With r2SCAN, we obtain for CuRuTeO6 in No. 15 (at 600 kelvin) a lattice thermal conductivity (k_L) of 2.6 W m-1 K-1, a κ_L (isotopically pure) of 2.6 W m-1 K-1, a lattice contribution to the thermal conductivity with 100 nm grains of 2.3 W m-1 K-1, a thermal diffusivity of the lattice of 0.77 mm²/s, a volumetric specific heat at constant volume of 3.41 MJ/(m³ K) and a heat-capacity-weighted relative anharmonic linewidth (% of phonon frequency) of 4.7. Calculations on CrB-type NbB (at 600 kelvin) with r2SCAN (remark: metallic, and in good metals electrons carry most of the heat; by r2SCAN, their part is 76 W/(m K) at 300 K; the lattice part leaves out scattering by electrons, so may be too high) yield a phonon thermal conductivity along the a axis of 110 W m-1 K-1, a b-direction phonon thermal conductivity k_ph of 74 W m-1 K-1 and a lattice thermal conductivity κ_l in the c direction of 84 W m-1 K-1.